With Stillinger-Weber (force field), we obtain for CdHg4SSe4 (space group Imm2, orthorhombic) a Voigt–Reuss–Hill shear modulus of 22.01 GPa, a VRH Young's modulus of 58.25 GPa, a ν_H of 0.323, a v_L (polycrystal) of 3.319 km s⁻¹, a transverse sound velocity v_t of the polycrystalline aggregate of 1.696 km s⁻¹ and a Θ_D (elastic) of 187.7 K.
With GGA-PBEsol, we obtain for MgHg3S4 (space group P-4m2) a Voigt–Reuss–Hill shear modulus of 16.29 GPa, a VRH Young's modulus of 44.78 GPa, an elastic tensor component C11 of 88.83 GPa, an elastic tensor component C12 of 38.78 GPa and an elastic tensor component C13 of 53.18 GPa.
Calculations on Mg3PI3 (space group Pm) with GGA-PBEsol yield a Voigt–Reuss–Hill shear modulus of 8.29 GPa, a VRH Young's modulus of 21.74 GPa, a ν_H of 0.311, a v_L (polycrystal) of 2.981 km s⁻¹ and a transverse sound velocity v_t of the polycrystalline aggregate of 1.562 km s⁻¹.
Calculations on GaAl3AsP2Sb (space group Cm, monoclinic) with GFN1-xTB (tight binding) yield a Voigt–Reuss–Hill shear modulus of 29.03 GPa, a VRH Young's modulus of 76.31 GPa, a frequency of the highest optical mode at Γ in the computed cell of 386.6 cm⁻¹, a mixing energy relative to GaAl3P3Sb and GaAl3As3Sb in the R3m structure of -9.718 meV/atom, a ν_H of 0.314 and an estimated Vickers hardness (empirical correlation) of 4.384 GPa.